{"compound": "SnPt5Ge", "space_group": "No. 123", "method": "r2SCAN", "unscreened Drude plasma energy [eV]": 2.73, "lowest principal unscreened plasma frequency [eV]": 2.62, "lowest plasmon energy [eV]": 20.91, "quasi-static Q_LSPR (−ε1/ε2) at 633 nm": 0.09, "absorptance averaged over the solar spectrum in the opaque limit [%]": 39, "daylight transmission at 10 nm thickness [%]": 15}
{"compound": "TaScBa2S6", "space_group": "No. 14", "method": "r2SCAN", "distance to the convex hull [meV/atom]": 19, "cohesive energy per atom [eV/atom]": 5.35, "calculated density [g cm⁻³]": 4.80, "energy of formation including the spin-orbit interaction [eV/atom]": -1.971}